compound	case	functional	minimum vanadium–chlorine Wiberg bond index	highest Wiberg bond index (WBI) between V and Cl	V–O(oxo) WBI	WBI_min(V–OH2)	maximum V–OH₂ Wiberg bond index
aqueous-phase [VOCl2(H2O)3]+	distorted coordination octahedron, total spin 0	ωB97M-V/SMD//B3LYP-D4 with no outer waters	0.92	0.93	2.25	0.17	0.34